Simulation summary

PBEsol predicts that Cd3Hg3SeTe5 in Cm, #8 (+2% uniaxial strain along [100]) has a longest Cd–X distance (X = first-shell neighbor) of 2.840 Å and an average Poisson strain of -0.682 %.